Computed values

Formula & System & Method & Remark & Result \\
\hline
180° ferroelectric domain wall on (100) in tetragonal Pb$_{0.833}$Ca$_{0.167}$TiO$_{3}$ & one randomly disordered 180-site structure & LDA on r²SCAN+rVV10 geometries & not checked against measurements & domain wall energy 245 mJ/m² \\
90° H-T (head-to-tail) DW with wall plane (101) in Hf$_{0.5}$Zr$_{0.5}$O$_{2}$ (Pca2_1, No. 29) & a twin that exchanges a and c, by the operation (c,-b,a), cations ordered in planes that alternate along b & HSE06 on r²SCAN+rVV10 geometries & not checked against measurements & domain wall energy 571.6 mJ/m²; barrier for the whole wall to move one step, with oxygen staying in its cation tetrahedron 70.0 mJ/m² \\
180-degree domain wall lying in (010) in ferroelectric Pca21 HfO$_{2}$ & +1% biaxial strain across the polar axis, wall with polar layers in register and the tetragonal pattern reversed (locally Pbca) & PBEsol & not checked against measurements & domain wall energy -11.7 mJ/m²; domain-wall migration barrier for a one-step move of the whole wall, oxygen crossing the cation plane 238.0 mJ/m²; ΔP across the domain wall (oxygen crossing the cation plane) 137.5 μC cm⁻² \\
180° domain boundary on (11$\bar{2}$0) in wurtzite CdS & inversion domain boundary of armchair type, -3% equibiaxial strain ⊥ c & r²SCAN+rVV10 & not checked against measurements & domain wall energy 174.2 mJ/m²; domain-wall sideways-motion barrier per unit area (entire wall advancing one step) 130.9 mJ/m²; lattice depinning field of the domain wall moving as a whole, 0 K 22 MV/cm; polarization difference across the domain wall 119.0 μC cm⁻² \\
180° domain boundary on (11$\bar{2}$0) in wurtzite Al$_{0.583}$Mg$_{0.208}$Zr$_{0.208}$N & armchair inversion domain boundary, single random configuration of 240 sites & LDA on r²SCAN+rVV10 geometries & not checked against measurements & domain wall energy 215 mJ/m²; average activation energy per unit wall area for moving a flat domain wall by one step 147 mJ/m² \\
180-degree domain wall lying in (010) in ferroelectric Pca21 ZrO$_{2}$ & with the tetragonal pattern reversed and the polar layers shifted by half a cell, strained across the polar axis by -3% along a and 0% along b & r²SCAN+rVV10 & not checked against measurements & domain wall energy 318.9 mJ/m²; polarization jump across the domain wall, O kept within its cation tetrahedron 115.8 μC cm⁻²; excess length normal to the domain wall 2 pm \\
180° domain wall on (11$\bar{2}$0) in R3c LiNb$_{0.864}$Ta$_{0.136}$O$_{3}$ & the Y wall, one random arrangement of 220 sites & r²SCAN+rVV10 & not checked against measurements & domain wall energy 156 mJ/m²; average activation energy per unit wall area for moving a flat domain wall by one step 37 mJ/m² \\
180° domain boundary on (10$\bar{1}$0) in wurtzite Al$_{0.574}$Zn$_{0.213}$Ti$_{0.213}$N & zigzag inversion domain boundary (IDB*), single random configuration of 216 sites & r²SCAN on r²SCAN+rVV10 geometries & not checked against measurements & domain wall energy 205 mJ/m² \\
180° domain boundary on (11$\bar{2}$0) in wurtzite Al$_{0.750}$Mg$_{0.125}$Ti$_{0.125}$N & armchair inversion domain boundary, single random configuration of 240 sites & r²SCAN+rVV10 & not checked against measurements & domain wall energy 261 mJ/m²; average activation energy per unit wall area for moving a flat domain wall by one step 216 mJ/m² \\
180° domain boundary on (11$\bar{2}$0) in wurtzite BeO & inversion domain boundary of armchair type, -4% equibiaxial strain ⊥ c & r²SCAN+rVV10 & not checked against measurements & domain wall energy 314.6 mJ/m²; domain-wall sideways-motion barrier per unit area (entire wall advancing one step) 388.4 mJ/m²; lattice depinning field of the domain wall moving as a whole, 0 K 40 MV/cm; polarization difference across the domain wall 275.4 μC cm⁻² \\
180-degree domain wall lying in (010) in ferroelectric Pca21 Hf$_{0.75}$Zr$_{0.25}$O$_{2}$ & with the tetragonal pattern kept and the polar layers in register, cations ordered with one Zr in each 12-atom cell & LDA on r²SCAN+rVV10 geometries & not checked against measurements & domain wall energy 420 mJ/m²; barrier for the whole wall to move one step, with oxygen staying in its cation tetrahedron 46.2 mJ/m² \\
180° domain boundary on (21$\bar{3}$0) in wurtzite GaN & IDB* wall with one kink per 2.5 unit cells, moving by kink propagation, -3% biaxial strain in the basal plane & r²SCAN+rVV10 & not checked against measurements & domain wall energy 463.9 mJ/m²; domain-wall sideways-motion barrier per unit area (entire wall advancing one step) 270.7 mJ/m²; lattice depinning field of the domain wall moving as a whole, 0 K 31 MV/cm; polarization difference across the domain wall 294.6 μC cm⁻² \\
the 180° domain wall on (10-10) in wurtzite Al0.926Sc0.037Y0.037N & the zigzag inversion boundary IDB*, one random arrangement of 216 sites & r²SCAN on r²SCAN+rVV10 geometries & not checked against measurements & domain wall energy 209 mJ/m²; average activation energy per unit wall area for moving a flat domain wall by one step 522 mJ/m² \\
180° domain boundary on (11$\bar{2}$0) in wurtzite Al$_{0.417}$In$_{0.583}$N & armchair inversion domain boundary, single random configuration of 240 sites & HSE06 on r²SCAN+rVV10 geometries & not checked against measurements & domain wall energy 273 mJ/m²; average activation energy per unit wall area for moving a flat domain wall by one step 289 mJ/m² \\
180° ferroelectric domain wall on (110) in tetragonal BaTiO$_{3}$ & ε$_{11}$ = ε$_{22}$ = -1.5%, P ∥ x$_{3}$ & HSE06 on r²SCAN+rVV10 geometries & not checked against measurements & domain wall energy 22.9 mJ/m² \\
180° domain boundary on (11$\bar{2}$0) in wurtzite MgS & inversion domain wall, armchair type & r²SCAN+rVV10 & not checked against measurements & domain wall energy 106.3 mJ/m²; domain-wall sideways-motion barrier per unit area (entire wall advancing one step) 104.2 mJ/m²; lattice depinning field of the domain wall moving as a whole, 0 K 19 MV/cm; polarization difference across the domain wall 109.3 μC cm⁻² \\
180° domain boundary on (10$\bar{1}$0) in wurtzite Al$_{0.667}$Sc$_{0.333}$N & zigzag inversion domain boundary (IDB*), single random configuration of 216 sites & PBEsol on r²SCAN+rVV10 geometries & not checked against measurements & domain wall energy 156 mJ/m²; average activation energy per unit wall area for moving a flat domain wall by one step 306 mJ/m² \\
180° domain boundary on (10$\bar{1}$0) in wurtzite Ga$_{0.917}$Y$_{0.083}$N & zigzag inversion domain boundary (IDB*), single random configuration of 216 sites & PBEsol on r²SCAN+rVV10 geometries & not checked against measurements & domain wall energy 242 mJ/m²; average activation energy per unit wall area for moving a flat domain wall by one step 494 mJ/m² \\
180° domain boundary on (10$\bar{1}$0) in wurtzite Al$_{0.833}$Mg$_{0.083}$Si$_{0.083}$N & zigzag inversion domain boundary (IDB*), single random configuration of 216 sites & LDA on r²SCAN+rVV10 geometries & not checked against measurements & domain wall energy 271 mJ/m²; average activation energy per unit wall area for moving a flat domain wall by one step 507 mJ/m² \\
180-degree domain wall lying in (010) in ferroelectric Pca21 Hf$_{0.875}$Zr$_{0.125}$O$_{2}$ & tetragonal distortion of opposite sign in the two domains, polar layers at the same height, Pbca locally, 1 random configuration, cell size 168 sites & r²SCAN+rVV10 & not checked against measurements & domain wall energy -39 mJ/m²; mean barrier for the wall to move one step, held flat (with oxygen crossing the cation plane) 253 mJ/m² \\
180° domain wall on (11$\bar{2}$0) in R3c LiNb$_{0.250}$Ta$_{0.750}$O$_{3}$ & the Y wall, one random arrangement of 220 sites & r²SCAN+rVV10 & not checked against measurements & domain wall energy 105 mJ/m²; average activation energy per unit wall area for moving a flat domain wall by one step 29 mJ/m² \\
180° domain boundary on (10$\bar{1}$0) in wurtzite Ga$_{0.750}$Sc$_{0.250}$N & zigzag inversion domain boundary (IDB*), single random configuration of 216 sites & HSE06 on r²SCAN+rVV10 geometries & not checked against measurements & domain wall energy 205 mJ/m² \\
180° domain boundary on (31$\bar{4}$0) in wurtzite AlN & IDB* wall with one kink per 3.5 unit cells, moving by kink propagation, +4% biaxial strain in the basal plane & HSE06 on r²SCAN+rVV10 geometries & not checked against measurements & domain wall energy 223.9 mJ/m²; domain-wall sideways-motion barrier per unit area (entire wall advancing one step) 92.9 mJ/m² \\
180° domain boundary on (10$\bar{1}$0) in wurtzite Al$_{0.574}$Mg$_{0.213}$Hf$_{0.213}$N & zigzag inversion domain boundary (IDB*), single random configuration of 216 sites & PBEsol on r²SCAN+rVV10 geometries & not checked against measurements & domain wall energy 174 mJ/m²; average activation energy per unit wall area for moving a flat domain wall by one step 220 mJ/m² \\